Simulation summary

r2SCAN predicts that Tl5In3Zr2Te8 in P1, triclinic has an E_f of -0.57 eV per atom.
SevenNet-0 (machine-learned potential) predicts that the (101) surface of La4YAu5 in P4/mmm, tetragonal (14.4 Å thick layer) has a surface energy of 0.72 J m-2.